compound	system	method	remark	result
gas-phase dissociation RhH2Cl⁺ (rearranged) → RhHCl⁺ (rearranged) + H	-	ωB97M-V//ωB97X-D3(BJ)	not checked against measurements; unsure, as CCSD(T) disagrees; a ground state's spin is unsure	dissociation energy at 0 K 1.32 eV
tantalum at a Σ13 (510)[001] symmetrical tilt grain boundary in body-centered cubic molybdenum	replacing Mo, 1.32 solute atoms per nm²	r2SCAN	-	shortest Ta-Mo distance 2.93 Å; Bader charge of the Ta solute 0.69 e; expansion normal to the boundary, relative to the clean one 0.03 Å
the reaction H2* + F* → HF* + H* on Ir(211)	-	harmonic transition-state theory on rev-vdW-DF2	this method missed its lab check on barriers; the program warned about an electronic state; the path may rise further; only an estimate, as no saddle converged	log10 of the forward rate constant in s⁻¹ (200 °C, per site at unit coverages) 9.6; log10 of the forward rate constant in s⁻¹ (300 °C, per site at unit coverages) 9.8; log10 of the forward rate constant in s⁻¹ (400 °C, per site at unit coverages) 9.9; log10 of the backward rate constant in s⁻¹ (300 °C, per site at unit coverages) 6.5
Si(100)-2×1:H, with a single H on every dimer atom	reaction BuPO3H2 → O2P(OH)Bu* + H* (by O-H scission, opening one of the surface's Si-Si bonds; BuPO3H2 = butylphosphonic acid), surface cell area 1.18 nm², p = 10 Pa	transition-state theory on ωB97M-V//r2SCAN+rVV10	r2SCAN+rVV10 missed its lab check on sticking probabilities; a lower path may exist; with estimated vibrations	log10 of the rate constant of the reaction from the adsorbed state in s⁻¹ (250 °C) 1.0
bare W(110)	HfCl4 adsorbed on a full inhibitor layer of iodoethane (bound by EtI → C2H4* + I* + ½ H2; 2.7 per nm²), less one molecule per cell,, 1.48 nm² cell	r2SCAN+rVV10	the inhibitors move aside, over an unknown barrier; the reference layer relaxed to a lower form	shortest distance from the molecule's Cl to the surface's W 2.56 Å; shortest distance from the molecule's Hf to the surface's W 2.80 Å; height of the precursor's Hf above the undisturbed layer's top heavy atom 0.2 Å; net Bader charge of the adsorbed molecule -0.65 e
amorphous HfO2 with 6.7 F per nm²	reaction Hf* + 4 F* + TMEDA(g) → Hf vacancy + HfF4(TMEDA)(g) (TMEDA = tetramethylethylenediamine) at a top Hf atom (originally bonded to 5 F and 1 O), 1.19 nm² cell	r2SCAN+rVV10	not checked against measurements; one patch of a glass that a learned potential made; the surface is metastable, as it has a lower form	overall reaction energy per atom removed 2.15 eV
Ga-Zn-O in the amorphous phase (Ga:Zn at. ratio 1:1)	O atom (bonded to 1 Ga and 2 Zn; 2.51 Å from the defect) at interstitial H (charge +1; as a hydroxyl; nearest metals Zn at 2.3 Å, Zn at 2.4 Å, Zn at 2.5 Å, Zn at 2.8 Å and Zn at 3.2 Å)	LAK on r2SCAN geometries	such values missed their lab check; a learned potential made the glass; the sign means little, as η is near 1	quadrupole coupling C_Q of ¹⁷O -4.02 MHz
BHN(C(CH3)(NCH3))(CH3) adsorbed on Cu(111)	-	rev-vdW-DF2	-	C-C bond length within the adsorbate 1.51 Å
the Σ99 (7 7 10)[1-10] symmetric tilt grain boundary in bcc Ta	-	LAK + Landauer transport	the same calculation in r2SCAN missed its lab check; may depend on the cell's size	specific resistance 0.705 fΩ m²; mean electron reflection probability 53.5 %; Landauer conductance per area 0.7594 ×10¹⁵ S/m²
am-In2O3	O atom (bonded to 3 In at 2.11 to 2.14 Å), pristine, quenched model 2	r2SCAN	such values missed their lab check; a learned potential made the glass	quadrupole coupling C_Q of ¹⁷O 5.02 MHz; field-gradient asymmetry η 0.24
bulk α-PbO2-type (Pbcn) SnO2	-	r2SCAN+rVV10	not checked against measurements	volume per cation 35.39 Å³; energy relative to the bulk rutile (P42/mnm) phase 41.3 meV per cation
dissociative electron ionisation of an isolated TaH4 molecule into TaH3⁺, atomic hydrogen and 2 outgoing electrons	-	r2SCAN-D4//ωB97X-D3(BJ)	not checked against measurements	thermochemical threshold energy at 0 K 10.76 eV
gas-phase ion-pair formation e⁻ + AlCl2(NHtBu) → AlCl(NHtBu)⁺ (rearranged) + Cl⁻ + e⁻	-	ωB97M-V//ωB97X-D3(BJ)	not checked against measurements	thermochemical threshold energy at 0 K 8.00 eV
cubic GaAs	N_{As}-v_{As} pair, charge -1, atom: N with 4 Ga at 2.04 to 2.11 Å, part of the defect	r2SCAN	-	Bader charge of N (ground state) -1.35 e
reactant complex of the gas-phase reaction HfCpCl3 + SiH(NH2)3 → HfHCl3 + Si(NH2)3(cyclo[CHCHCHCHCH])	singlet; second reactant: a molecular model of a hydride on nitride; surface modeled: silicon nitride	ωB97X-D3(BJ)	-	Hf-C distance (bond that the reaction breaks) 2.48 Å; Hf-C Mayer bond order (bond that the reaction breaks) 1.88; Si-H distance (bond that the reaction breaks) 1.52 Å; Si-H Mayer bond order (bond that the reaction breaks) 0.73; Hf-H distance (bond that the reaction forms) 2.23 Å; Hf-H Mayer bond order (bond that the reaction forms) 0.23
amorphous SiO2 surface with 4.1 OH groups per nm²	band of the symmetric N-C stretch of CH3 bonded to N (mixed with the rock of CH3 bonded to N; one mode per cell) at the reacting site after the step O-H* + O-Hf(C5H5)(NMe2)2* → (O)2Hf(C5H5)(NMe2)* + HNMe2 (earlier: HfCp(NMe2)3 binds at O-H and loses NMe2 as HNMe2), lateral cell size 1.5 nm²	PBEsol	one small patch, and a learned potential made the glass; the product may have lower forms	mean length of the stretching bonds 1.462 Å